Formula & Space group & Case & Functional & Remark & ¹³⁹La isotropic hyperfine coupling constant [MHz] & b(¹³⁹La) (A∥ = a$_{iso}$ + 2b) [MHz] \\
\hline
hexagonal lanthanum oxide & P-3m1 & substitutional Zr impurity at the La site (Zr$_{La}$), charge 0, spin 1/2, about Cs symmetry, nucleus: La with 7 O at 2.36 to 2.69 Å, 4.02 Å from the atom with the most spin, mean of 2 alike & r2SCAN on HSE06 geometries & hardly checked against measurements for such a metal; this charge is never the stable one; the isotropic part lacks core polarization & 12.0 & 0.62 \\